First-principles data

With r²SCAN, we obtain for Ga-doped InP (F-43m, 3.1×10²⁰ cm⁻³, 1.56% of In sites substituted) (ordered array of charge-neutral dopants, undoped lattice constants from r2SCAN+rVV10) (remark: not checked against measurements) a direction-averaged linear strain of the lattice at zero stress of -0.116 %, a fractional lattice constant change divided by dopant number density of -3.78 Å³ and a computed strain-only band gap change ΔEg on doping of 0.020 eV.
Calculations on the silyl-transfer reaction MoBr4 + SiHCl3 → Mo(SiCl3)Br3 + HBr in the gas phase with PBE0-D3(BJ)//ωB97X-D3(BJ) (remark: not checked against measurements) yield a molar reaction enthalpy ΔrH at T = 298 K of 74.4 kJ mol⁻¹.
Calculations on Ruddlesden-Popper Ca4Ti3O10 ((001) film at 0% biaxial strain, space group P21/c) with r²SCAN+rVV10 (remark: not checked against measurements; the Ruddlesden-Popper cell can't hold tilts that may lower it) yield a VBM O fraction of 0.96 and a fraction of Ti character at the bottom of the conduction band of 0.95.
With r²SCAN, we obtain for cleavage fracture on a (111) plane decorated with Sn_Cu substitutional defects in Cu [Fm-3m, no. 225] (6.03 Sn atoms/nm² (1 per 3 primitive surface cells), charge-neutral supercell, cleaved between atomic layers 2.06 Å apart) a normal traction Tn at rigid opening δ = 0.25 Å of 11.7 GPa, a normal traction Tn at rigid opening δ = 0.45 Å of 14.0 GPa, a normal traction Tn at rigid opening δ = 0.49 Å of 14.1 GPa, a normal traction Tn at rigid opening δ = 0.65 Å of 13.4 GPa, a normal traction Tn at rigid opening δ = 0.9 Å of 11.3 GPa and a normal traction Tn at rigid opening δ = 1.4 Å of 6.48 GPa.